Simulation summary

When a surface O atom (bonded to 2 Hf, and to O of the adsorbate; 2.3 Å below the adsorbate-free surface's top heavy atom) beside adsorbed atomic O on amorphous HfO2 with a surface fluorine density of 6.7 nm⁻² (θ = 0.84 nm⁻²) is calculated with r²SCAN on r²SCAN+rVV10 geometries (remark: one small patch, and a learned potential made the glass; the surface is metastable, as it has a lower form; a bond of the surface opens), the Bader charge on O in the ground state is -0.66 e.